Calculated properties

crystal & symmetry & system & functional & remark & result \\
\hline
the reaction MoCl5* → MoCl4* + Cl* on Mo(321) precovered with 10.8 NH per nm² & - & 1.11 nm² cell & rev-vdW-DF2 & this method missed its lab check on clean surfaces' barriers; the saddle has no imaginary mode on a rigid slab; the layer rearranges into a higher form than its reference, and a lower one may exist; the clean surface's value is doubtful & coverage-induced shift of the transition-state energy from its clean-surface value, both relative to the gas phase 3.45 eV \\
gaseous Si(SiCl3)Cl2 & - & name: dichloro(trichlorosilyl)silicon & binary-encounter-Bethe (BEB) theory on G0W0 levels//ωB97X-D3(BJ) & not checked against measurements & total electron-impact ionization cross section Q$_{ion}$(10 eV) 0.126 Å²; total electron-impact ionization cross section Q$_{ion}$(12 eV) 0.443 Å²; total electron-impact ionization cross section Q$_{ion}$(15 eV) 3.00 Å²; total electron-impact ionization cross section Q$_{ion}$(20 eV) 8.71 Å²; total electron-impact ionization cross section Q$_{ion}$(30 eV) 16.2 Å²; total electron-impact ionization cross section Q$_{ion}$(50 eV) 21.8 Å² \\
one Ne atom on free-standing graphene with a four-atom hole (one C and its three neighbours) & - & at the transition state for passing through & r2SCAN+rVV10 & - & distance along the surface normal from the sheet mid-plane 0.00 angstrom; lateral offset from the center of the defect 0.00 angstrom; QTAIM charge of Ne -0.05 e; closest Ne···C contact distance between guest and sheet 2.30 angstrom; guest-induced pore widening (mean lateral shift of the nearest atoms away from the guest) 0.05 angstrom; maximum atomic displacement in the sheet 0.06 angstrom \\
amorphous oxide with a metal composition of In:Ga:Zn = 1:1:2 & - & O atom (of a hydroxyl; neighbours Zn at 2.00 Å (which has 4 O), Zn at 2.03 Å (4 O), Zn at 2.11 Å (4 O); H at 0.986 Å; 0.99 Å from the defect) at interstitial H (charge -1; as a hydroxyl; nearest metals Zn at 2.4 Å, Zn at 2.5 Å, Zn at 2.5 Å, Ga at 2.5 Å and Zn at 2.9 Å) & LAK on r2SCAN geometries & such values missed their lab check; a learned potential made the glass; it may ionize in a larger cell; metals trap two of the electrons, and in HSE06 such forms are almost never as stable as charge +1 & ¹⁷O C_Q -4.54 MHz; asymmetry η$_{Q}$ of the quadrupole coupling tensor 0.27 \\
amorphous gallium zinc oxide with an atomic Ga:Zn ratio of 5:1 & - & Ga atom (bonded to 4 O; 2.89 Å from the defect) at an O vacancy (charge +2; the missing O was bonded to 3 Ga; nearest metals Ga at 1.7 Å, Ga at 2.4 Å, Ga at 2.7 Å, Ga at 2.9 Å and Ga at 3.2 Å) & LAK on r2SCAN geometries & such values missed their lab check; a learned potential made the glass & ⁷¹Ga quadrupolar coupling constant C_Q 28.0 MHz \\
the aqueous oxidation of the Ge-H bond of GeH2(GeH3)-H (a cluster model of germanium) by H2O2 with NH3 & - & 3 further explicit waters, etchant at 1 mol/L, its parts already together, one-step oxidation & ωB97M-V/C-PCM//B3LYP-D4 & this method missed its lab check; the change with temperature is unreliable; B3LYP-D4 and ωB97M-V disagree, so the saddle may be misplaced; probably too high, as this functional overestimates saddles with a long O-O bond; ωB97M-V's barriers for Ge and SiGe are far above those from measured etch rates & lg(k/s⁻¹) per bond from Eyring theory at 80 °C and c(preassociated etchant) = 1 mol/L -15.0 \\
molybdenum disilicide (MoSi$_{2}$) & I4/mmm & Hf-on-Si substitution (Hf$_\text{Si}$), chemical-potential range limited by precipitation of the pure elements or by vacancies forming spontaneously, without other compounds as competing phases & RPBE on r2SCAN geometries & not checked against measurements; may not be converged with the cell's size & solution energy of Hf under Mo-rich conditions, relative to bulk Hf 1.01 eV; solution energy of Hf under Si-rich conditions, relative to bulk Hf 1.70 eV \\
H-adsorbed Nb(110) (θ = 6.5 H/nm², initially adsorbate-free surface) & - & lateral cell area of 0.92 nm² & r2SCAN+rVV10 & from a provisional projection & ⟨ICOHP⟩ of H–Nb bonds, added H bound to 3 Nb -1.67 eV; mean ICOBI per H–Nb bond, added H with 3 Nb neighbors 0.25 \\
vapor-phase abstraction reaction of IrH(CO)$_{4}$ with chlorine atoms producing Ir(CO)$_{4}$ and HCl & - & - & r2SCAN-D4//ωB97X-D3(BJ) & the same calculation in ωB97M-V missed its lab check on transition metals' reaction enthalpies; strong spin-orbit coupling is left out & Δ$_{r}$H(298 K) -135.1 kJ mol⁻¹ \\
IGZO (InGaZnO$_{4}$) & P2/m & pair made of a Li-on-Zn substitution and a Hf-on-In substitution (Li$_\text{Zn}$–Hf$_\text{In}$), Ga and Zn ordered in rows, charge +1, spin 1/2, on the In site with 6 O at a mean 2.19 Å, about C1 symmetry, nucleus: O with 2 Ga at 1.91 to 2.11 Å and 2 Zn at 1.98 to 2.02 Å, 2.67 Å from the atom with the most spin & HSE06 & - & isotropic ¹⁷O hyperfine constant A$_{iso}$ -6.79 MHz; ¹⁷O dipolar hyperfine coupling T (A∥ = a$_{iso}$ + 2T) -8.48 MHz; quadrupolar coupling constant χ of oxygen-17 -2.29 MHz; asymmetry of the EFG tensor 0.67; Voronoi spin population of the atom 0.045 electrons; s-orbital spin population in the atom's PAW sphere 0.001 electrons \\
adsorbate-free Ru(0001) & - & band of the in-plane vibration of H bonded to three Ru (2 modes per cell) at the reacting site after the step RuCp2 → C10H9Ru* + H* (RuCp2 dissociates at a C-H bond of a ring), lateral cell size 1.0 nm² & PBEsol & such values missed their lab check in r2SCAN+rVV10; the product may have lower forms & ω$_{harm}$ (intensity-weighted mean) 829 cm^-1 \\
the aqueous cleavage of the Si-N bond of Si(CH3)(NH2)2-NHSiH3 (a cluster model of SiCN) by HF with H3PO4 & - & 3 further explicit waters, etchant at 1 mol/L, its parts already together, associative path & ωB97M-V/SMD//B3LYP-D4 & this method missed its lab check; probably overstates the barrier, as another protonated group would leave first; another of the molecules may react from a side branch more easily; ωB97M-V's Si-N barriers are far below those from measured etch rates & gas-phase electronic energy component of the Gibbs free energy of activation at 25 °C 131.8 kJ mol⁻¹; solvation contribution to the Gibbs free energy of activation (implicit solvent, 25 °C) -90.1 kJ mol⁻¹; contribution of the zero-point energy change to the free energy of activation at 25 °C 0.7 kJ mol⁻¹; thermal enthalpy correction to ΔG‡ (excluding ZPE) at 25 °C -1.3 kJ mol⁻¹; entropic component of the activation free energy (−TΔS, 25 °C) 1.8 kJ mol⁻¹ \\
OH-terminated amorphous HfO$_{2}$ (6.7 OH nm⁻²) & - & Ti atom (in C9H21O3Ti; bonded to 3 O, and to 2 O of the surface) of the adsorbed product of the step O-H* + Ti(OiPr)4 → O-Ti(OiPr)3* + iPrOH, adsorbed at an areal density of 0.84/nm² & PBEsol ΔSCF on r2SCAN+rVV10 geometries & not checked against measurements; one small patch, and a learned potential made the glass; the product may have lower forms; less sure for a transition metal in a compound & core-level Ti 2p3/2 binding-energy shift (relative to Ti bonded to 4 O in gaseous Ti(OiPr)4) -0.61 eV \\
magnesium oxide (MgO) & - & Cu-on-Mg substitution (Cu$_\text{Mg}$), charge 0, spin 1/2, about D4h symmetry, nucleus: Cu with 6 O at 2.03 to 2.16 Å, part of the defect and with the most spin & HSE06 & transition-metal guests' couplings missed their lab check; much of the isotropic part may be the PAW potential's error; the orbital term is left out, and may be large & A$_{iso}$(⁶³Cu) -238 MHz \\
amorphous In-Ga oxide (In:Ga = 1:2) & - & O atom (bonded to 3 Ga at 1.89 to 2.05 Å), defect-free, quenched sample 3 & r2SCAN with semicore states & such values missed their lab check; a learned potential made the glass & ¹⁷O C_Q 6.00 MHz \\
atomic H adsorbed on Si-terminated MnP-type RhSi(011) (axes b < a < c) precovered with 12.6 H per nm² & - & simulation cell of 1.58 nm² in the surface plane & optB88-vdW//rev-vdW-DF2 & the same calculation in rev-vdW-DF2 missed its lab check on clean surfaces & energy of formation from H$_{2}$(g) 0.15 eV; change in adsorbate binding energy from the clean surface (positive = weakened, negative = strengthened) 0.47 eV \\
amorphous SiO$_{2}$ with a free OH density of 1.4 nm⁻² & - & etch step (*O)3Si(OH) + HF(g) + NH3(g) → (*O)2SiF(OH) + *OH + NH3(g) (HF breaking the Si-O back bond, with NH3 as the proton's relay), Si site with initial Si-O bond lengths of 1.62, 1.63, 1.65 and 1.66 Å, cleavage of the 1.66 Å bond, 1.45 nm² surface cell & HSE06-D3(BJ)//r2SCAN+rVV10 & not checked against measurements; one patch of a glass that a learned potential made; one site of one small amorphous model; other bonds change too; the surface is metastable, as it has a lower form & ΔE (separated reactants → separated products) -2.00 eV; desorption energy E$_{des}$ of the volatile product 0.77 eV \\
beryllium selenide (BeSe) & F$\bar{4}$3m & cleavage fracture on (100) planes, complementary Se- and Be-terminated surfaces, initial interplanar distance 1.29 Å at the cleavage plane & r²SCAN & - & normal traction T$_{n}$ at rigid opening δ = 0.15 Å 10.9 GPa; normal traction T$_{n}$ at rigid opening δ = 0.3 Å 19.5 GPa; normal traction T$_{n}$ at rigid opening δ = 0.45 Å 25.7 GPa; normal traction T$_{n}$ at rigid opening δ = 0.6 Å 29.8 GPa; normal traction T$_{n}$ at rigid opening δ = 0.8 Å 32.7 GPa; normal traction T$_{n}$ at rigid opening δ = 0.9 Å 33.2 GPa \\
hydrogen interstitial defect in a-In-Zn-O, In/Zn = 2/1 & - & 168-atom supercell, sample 1, E$_{F}$ at the CBM, referenced to ½H$_{2}$ & HSE06 (relaxed in HSE06) & a learned potential made the glass; the activation energy is too high, to judge by measurements & ΔE$_{f}$(min) + ΔE$_{m}$(long-range) for charge state +1 -0.11 eV \\
amorphous indium gallium oxide with an atomic In:Ga ratio of 2:1 & - & O atom (bonded to 4 In at 2.15 to 2.58 Å), melt-quench model no. 6, without defects & LAK on r2SCAN geometries & such values missed their lab check; a learned potential made the glass & ¹⁷O C_Q 3.41 MHz \\
adsorbate-free Pd(111) & - & O atom (bonded to H and C, and to Pd of the surface) of intact adsorbed EtOH, adsorbed at an areal density of 0.95/nm² & RPBE ΔSCF on r2SCAN+rVV10 geometries & - & O 1s core-level binding energy relative to E$_{F}$ (calibrated against one experimental peak) 532.32 eV \\
zinc-blende CdTe & F-43m & Ag on Cd's site next to In on Cd's site, charge 0 & r²SCAN & - & Bader charge of one Te atom 1.6 Å from the defect center -0.52 e; average Bader charge of 2 Te atoms 3.6 Å from the defect center -0.53 e; average Bader charge of 2 Te atoms 3.7 Å from the defect center -0.60 e; average Bader charge of 4 Cd atoms 4.0 Å from the defect center 0.59 e; Bader charge of one Te atom 4.8 Å from the defect center -0.53 e; Bader charge of one Te atom 4.9 Å from the defect center -0.60 e \\
HfF4(100) with one added HfF4 unit & - & reaction Hf(Me2amd)* + F* + H(Me2amd)(g) → Hf(Me2amd)2* + HF(g) (Me2amd = N,N'-dimethylacetamidinate) at the added Hf atom (originally bonded to 6 F), 1.52 nm² cell & HSE06-D3(BJ)//r2SCAN+rVV10 & not checked against measurements & ligand-uptake reaction energy -0.11 eV \\
gas-phase dissociation MnCp(CO)(PF3) → Mn(CO)(PF3) + Cp & - & - & B2GP-PLYP-D3(BJ)//ωB97X-D3(BJ) & not checked against measurements; a ground state's spin is unsure; spin-contaminated & bond dissociation energy at 0 K 4.05 eV \\